{"compound": "CuBeSe2", "space_group": "I-42d", "system": "+0.5% uniaxial strain along [110]", "method": "WC", "D(E) averaged from about 0.2 eV below to about 0.2 eV above EF [states/eV per atom]": 0.675}